Simulation summary

Calculations on NiSeO3 in Pnma (-3% biaxial strain in the (001) plane) with HSE06 (remark: not the ground state) yield a lattice constant a of 5.725 Å, a unit-cell edge length b of 7.318 Å, a lattice parameter c of 5.064 Å, a density of 5.813 g/cc, an average nearest-neighbor distance ⟨d_NN⟩ of 1.779 Å and a shortest O nearest-neighbour distance of 1.712 Å.

Calculations on BiSeO in No. 139 with r²SCAN yield a lattice constant a of 3.994 Å, a lattice parameter c of 15.54 Å, a density of 8.144 g/cc and an average nearest-neighbor distance ⟨d_NN⟩ of 2.353 Å.

Calculations on K₂VFCl₄ in No. 123 with r²SCAN yield a lattice constant a of 7.241 Å, a lattice parameter c of 3.893 Å, a density of 2.359 g/cc and an average nearest-neighbor distance ⟨d_NN⟩ of 2.485 Å.

Calculations on Ta₂RuPt in No. 65 (+1.6% [001] uniaxial strain) with r²SCAN yield a lattice constant a of 7.540 Å, a unit-cell edge length b of 8.066 Å, a lattice parameter c of 4.240 Å, a density of 16.95 g/cc, an average nearest-neighbor distance ⟨d_NN⟩ of 2.733 Å and a shortest Pt nearest-neighbour distance of 2.760 Å.

Calculations on GeSc₄Se₇ in No. 164 with r2SCAN+rVV10 yield a lattice constant a of 3.881 Å, a lattice parameter c of 22.05 Å, a density of 4.650 g/cc, an average nearest-neighbor distance ⟨d_NN⟩ of 2.671 Å, a shortest Se nearest-neighbour distance of 2.603 Å and a maximum distance from Se to its first-shell neighbors of 2.866 Å.

With r²SCAN, we obtain for IrCo₇ in No. 225 a lattice constant a of 7.169 Å, a density of 10.90 g/cc and an average nearest-neighbor distance ⟨d_NN⟩ of 2.535 Å.

With r²SCAN, we obtain for AlB6As7 in R3 a lattice constant a of 9.199 Å, a lattice parameter c of 8.536 Å, a density of 4.908 g/cc and an average nearest-neighbor distance ⟨d_NN⟩ of 2.097 Å.

Calculations on Mg₄HgTe₅ in No. 166 (at 2 GPa) with r²SCAN yield a lattice constant a of 4.173 Å, a lattice parameter c of 51.50 Å, a density of 6.000 g/cc, an average nearest-neighbor distance ⟨d_NN⟩ of 2.950 Å, a shortest Hg nearest-neighbour distance of 3.024 Å and a maximum distance from Hg to its first-shell neighbors of 3.024 Å.

Calculations on CuHg₂GaS₄ in No. 5 with r²SCAN yield a lattice constant a of 8.011 Å, a unit-cell edge length b of 10.98 Å, a lattice parameter c of 5.665 Å, a density of 6.246 g/cc and an average nearest-neighbor distance ⟨d_NN⟩ of 2.363 Å.

Experiment gives Pt3Te4 (R-3m) a = 3.988, c = 35.39 Å (rhombohedral, hexagonal axes). Calculations on mitrofanovite Pt₃Te₄ in No. 166 with r²SCAN yield a lattice constant a of 4.008 Å, a lattice parameter c of 36.85 Å, a density of 10.64 g/cc, an average nearest-neighbor distance ⟨d_NN⟩ of 2.648 Å, a shortest Pt nearest-neighbour distance of 2.613 Å and a maximum distance from Pt to its first-shell neighbors of 2.745 Å.

Experimentally, unstrained Ag3P11 (monoclinic, Cm) has a density of 3.88 g/cm³ (X-ray density, X-ray diffraction). Calculations on Ag₃P₁₁ in No. 8 ((100) biaxial strain, ε = -2%) with r²SCAN yield a lattice constant a of 13.04 Å, a unit-cell edge length b of 7.423 Å, a lattice parameter c of 6.493 Å, a density of 3.972 g/cc, an average nearest-neighbor distance ⟨d_NN⟩ of 2.238 Å and a shortest P nearest-neighbour distance of 2.164 Å.

Experiment gives unstrained Nb2O5 (phase not stated) a density of 4.47 g/cm³. With HSE06, we obtain for R-Nb₂O₅ ((010) biaxial strain, ε = -2%) a lattice constant a of 12.58 Å, a unit-cell edge length b of 3.863 Å, a lattice parameter c of 3.887 Å, a density of 4.675 g/cc, an average nearest-neighbor distance ⟨d_NN⟩ of 1.847 Å and a shortest O nearest-neighbour distance of 1.767 Å.

Calculations on FeCo₃Pd in No. 2 with PBEsol yield a lattice constant a of 5.680 Å, a unit-cell edge length b of 6.663 Å, a lattice parameter c of 6.735 Å, a density of 9.755 g/cc, an average nearest-neighbor distance ⟨d_NN⟩ of 2.454 Å and a shortest Fe nearest-neighbour distance of 2.429 Å.

Calculations on PtSn₂V₂S₁₀ in No. 164 with rev-vdW-DF2 yield a lattice constant a of 3.516 Å, a lattice parameter c of 27.99 Å, a density of 4.738 g/cc and an average nearest-neighbor distance ⟨d_NN⟩ of 2.465 Å.

With r²SCAN, we obtain for InBP2 in P3m1 (-1.5% biaxial strain in the (0001) plane) a lattice constant a of 3.591 Å, a lattice parameter c of 12.67 Å, a density of 4.401 g/cc, an average nearest-neighbor distance ⟨d_NN⟩ of 2.165 Å, a shortest P nearest-neighbour distance of 1.954 Å and a maximum distance from P to its first-shell neighbors of 2.461 Å.

Calculations on Cs₂Li₂ZrSe₄ in No. 21 with HSE06 yield a lattice constant a of 6.396 Å, a unit-cell edge length b of 14.40 Å, a lattice parameter c of 6.376 Å, a density of 3.884 g/cc and an average nearest-neighbor distance ⟨d_NN⟩ of 2.830 Å.